Simulation summary

clean (-111)-oriented slab of monoclinic ZrO2, reaction Zr(tfac)4* + 4 H* (on O) → Zr vacancy holding 4 H + Zr(tfac)4(g) (tfac = trifluoroacetylacetonate) at a top Zr atom (originally bonded to 6 O), 1.33 nm² surface cell
functional: ωB97M-V//r2SCAN+rVV10
remark: not checked against measurements; a state may be metastable; crowded by its periodic images
desorption energy (E_des) of the etch product: 4.75 eV

amorphous AlF3, reaction Al(py)2* + 3 F* → Al vacancy + AlF3(py)2(g) (py = pyridine) at a top Al atom (originally bonded to 5 F), 1.39 nm² cell
functional: ωB97M-V//r2SCAN+rVV10
remark: not checked against measurements; a state may be metastable; one site of one small amorphous model
desorption energy (E_des) of the etch product: 4.40 eV

GaF3 (01-12) facet at its site of sixfold coordination, reaction Ga(acac)2* + F* → Ga vacancy + GaF(acac)2(g) at a top Ga atom (originally bonded to 6 F), 2.01 nm² surface cell
functional: RPBE//r2SCAN+rVV10
remark: not checked against measurements; a state may be metastable
desorption energy (E_des) of the etch product: 0.43 eV

(100) surface of HfF4 with one extra HfF4 unit, reaction Hf(C2H5)4* → Hf(C2H5)4(g) at the added Hf atom (originally bonded to 6 F), 1.52 nm² surface cell
functional: rev-vdW-DF2//r2SCAN+rVV10
remark: not checked against measurements
desorption energy (E_des) of the etch product: 1.05 eV

SrF2(111), reaction Sr(CH3COO)2* → Sr vacancy + Sr(CH3COO)2(g) at a top Sr atom (originally bonded to 7 F), 1.29 nm² cell
functional: rev-vdW-DF2//r2SCAN+rVV10
remark: not checked against measurements
desorption energy (E_des) of the etch product: 5.24 eV

adatom on Ni(111), reaction NiCl2(N2H4)* → NiCl2(N2H4)(g) at the added Ni atom (originally bonded to 3 Ni), 1.30 nm² surface cell
functional: rev-vdW-DF2//r2SCAN+rVV10
remark: not checked against measurements; a state may be metastable
desorption energy (E_des) of the etch product: 3.12 eV

(10-14)-oriented MnCl2 surface, reaction Mn(PEt3)2* + 2 Cl* → Mn vacancy + MnCl2(PEt3)2(g) at a top Mn atom (originally bonded to 5 Cl), 1.58 nm² surface cell
functional: r2SCAN+rVV10
remark: not checked against measurements; a state may be metastable
desorption energy (E_des) of the etch product: 2.23 eV

(10-10)-oriented LaCl3 surface, reaction La(acnac)* + 2 Cl* → La vacancy + LaCl2(acnac)(g) (acnac = 4-iminopent-2-en-2-olate) at a top La atom (originally bonded to 8 Cl), 1.96 nm² surface cell
functional: ωB97M-V//r2SCAN+rVV10
remark: not checked against measurements
desorption energy (E_des) of the etch product: 5.20 eV

bare bixbyite Y2O3(111), reaction YCl3(py)* + 3 H* (on O) → Y vacancy holding 3 H + YCl3(py)(g) (py = pyridine) at a top Y atom (originally bonded to 5 O), 1.94 nm² cell
functional: r2SCAN+rVV10
remark: not checked against measurements; a state may be metastable
desorption energy (E_des) of the etch product: 6.59 eV

(01-12)-oriented InF3 surface, reaction In(DME)* + 3 F* → In vacancy + InF3(DME)(g) (DME = 1,2-dimethoxyethane) at a top In atom (originally bonded to 6 F), 1.17 nm² surface cell
functional: ωB97M-V//r2SCAN+rVV10
remark: not checked against measurements
desorption energy (E_des) of the etch product: 4.53 eV

(10-14)-oriented CoCl2 surface, reaction Co(dmae)* + Cl* → Co vacancy + CoCl(dmae)(g) (dmae = 2-dimethylaminoethoxide) at a top Co atom (originally bonded to 5 Cl), 1.49 nm² surface cell
functional: rev-vdW-DF2//r2SCAN+rVV10
remark: not checked against measurements; its electronic state is in doubt
desorption energy (E_des) of the etch product: 2.43 eV

(111)-oriented CaF2 surface, reaction Ca(C2H5)2* → Ca vacancy + Ca(C2H5)2(g) at a top Ca atom (originally bonded to 7 F), 1.52 nm² surface cell
functional: rev-vdW-DF2//r2SCAN+rVV10
remark: not checked against measurements
desorption energy (E_des) of the etch product: 5.03 eV

ScF3(100) at its fivefold site, reaction Sc(CF3COO)2* + F* → Sc vacancy + ScF(CF3COO)2(g) at a top Sc atom (originally bonded to 5 F), 1.62 nm² cell
functional: RPBE//r2SCAN+rVV10
remark: not checked against measurements; a state may be metastable; includes a rearrangement of the surface; the vacancy's form may be peculiar to r2SCAN+rVV10
desorption energy (E_des) of the etch product: 3.89 eV

(111)-oriented CdF2 surface, reaction Cd(NH3)* + 2 F* → Cd vacancy + CdF2(NH3)(g) at a top Cd atom (originally bonded to 7 F), 1.50 nm² surface cell
functional: ωB97M-V//r2SCAN+rVV10
remark: not checked against measurements
desorption energy (E_des) of the etch product: 4.93 eV

(001)-oriented SnF4 surface, reaction Sn(OH)* + 3 F* → Sn vacancy + SnF3(OH)(g) at a top Sn atom (originally bonded to 6 F), 1.65 nm² surface cell
functional: RPBE//r2SCAN+rVV10
remark: not checked against measurements
desorption energy (E_des) of the etch product: 1.79 eV

β-PbF2(111), reaction PbCl* + F* → Pb vacancy + PbFCl(g) at a top Pb atom (originally bonded to 7 F), 1.35 nm² cell
functional: ωB97M-V//r2SCAN+rVV10
remark: not checked against measurements; may include a rearrangement of the surface; the vacancy's form may be peculiar to r2SCAN+rVV10
desorption energy (E_des) of the etch product: 2.92 eV